Calculated properties

amorphous ZrO2 on amorphous Al2O3, Zr atom (bonded to 5 O at 2.05 to 2.14 Å; 2.5 Å from the defect's centre; 0.9 Å into the amorphous ZrO2 from the interface) at an O vacancy (charge -1; spin moment 1 μB; 1.9 Å into the amorphous ZrO2 from the interface) in a stack by HSE06 ΔSCF (remark: atoms' shifts narrowly missed their lab check; one small model of the interface; the mean of any spin-split line) => Zr 3d core-level shift with respect to the mean binding energy in the interior of a-ZrO2 without the defect -2.11 eV